Simulation summary

formula; symmetry; system; method; unit cell dimension a [Å]; unit cell dimension c [Å]; ⟨dNN⟩ (dopant site, 2-fold coordination) [Å]; relative variation of the volume per atom [%]
CsV2S2O; P4/mmm; Fe substituting for V, 1 in 8; DFT (r2SCAN); 3.966; 7.591; 2.011; 0.086